Calculated properties

At the MACE-MPA-0 (machine-learned potential) level, neutral H at an interstitial site in ordered Sn₀.₅Si₄.₅C [Cm] (36-atom cell, from the pure elements) shows an E_form of -0.1 eV.